Computed values

| formula | space group | system | theory | average DOS within approximately ±0.2 eV of the Fermi level [states/eV per atom] | avg. Fermi velocity v_F [10⁵ m/s] |
|---|---|---|---|---|---|
| Ti | Fm-3m | +3% biaxial strain in the (110) plane | LAK | 1.466 | 3.430 |